HSE06 + Boltzmann transport with a constant mean free path gives PdBi2 (space group I4/mmm) (r2SCAN structure) (remark: the same calculation in r2SCAN missed its lab check; without dispersion, so weakly bound layers or chains may lie too far apart; the lattice has imaginary phonons at 295 K in one or more functionals) a weak-field ordinary Hall coefficient at 295 K with the magnetic field along the a axis of -2.24 ×10⁻¹⁰ m³/C, an ordinary weak-field Hall coefficient at 295 K with the field along the c axis (negative for electron-like carriers) of -2.90 ×10⁻¹⁰ m³/C and an ordinary RH at 295 K (low-field limit, directional average, negative if electron-like) of -2.46 ×10⁻¹⁰ m³/C.